DFT results

Ge$_5$C (P$\bar{6}$m2), with the lattice vectors of Si$_5$C by DFT (LDA) => density of states within about 0.4 eV of the Fermi level 0.150 states/eV per atom
ZnFr$_4$Sb$_2$ (R$\bar{3}$m) by PET-MAD-S 1.6 (machine-learned potential) => lowest optical phonon at the zone centre (negative if imaginary) 25.97 cm⁻¹
PdMn$_2$Ti$_3$ (P4/mmm) by DFT-PBEsol => volume 13.5 Å³ per atom
TaMoSe$_4$ (P$\bar{6}$m2) by BEEF-vdW => bulk modulus 28 GPa
KCl$_2$ (C2/m) by PET-OMAD-S (machine-learned potential) => volume 31.0 Å³ per atom
InHfF5 (Imm2) by DFT-r2SCAN => static dielectric constant 11.7
Al$_3$NiTa$_2$ (P6$_3$/mmc) by EAM (force field) (remark: doubtful: it relaxed to a cell whose proportions differ from the given one's by over 8%) => bulk modulus 124 GPa
ZnIrNbMg (F$\bar{4}$3m) by DFT-PBEsol => formation energy -0.32 eV per atom
BeMgGe$_2$As$_4$ (I$\bar{4}$) by DFT-PBEsol => volume 22.0 Å³ per atom
Si$_7$C (Pmm2), [010] axis strained uniaxially by -1.2% by SCAN => calculated band gap 0.00 eV
Al$_3$CuRu$_2$ (Cmmm) by DFT-HSE06 => bulk modulus 190 GPa
CaLuLiS3 (C2/m) by DD-r2SCANH+SOC => calculated band gap 3.07 eV